Task: estimate the PBE0-D3(BJ)//ωB97X-D3(BJ) result for the gas-phase dissociative ionization e⁻ + AlMe(nBu) → AlMe⁺ + nBu + 2 e⁻ (remark: not checked against measurements).
Answer: thermodynamic threshold energy at 0 K 9.42 eV

Q: What does B2GP-PLYP-D3(BJ)//ωB97X-D3(BJ) give for the gas-phase dissociative electron attachment e⁻ + n-C6H14 → nBu + C2H5⁻ (parent molecule: hexane) (remark: not checked against measurements)?
A: The thermodynamic threshold energy at 0 K is 3.96 eV.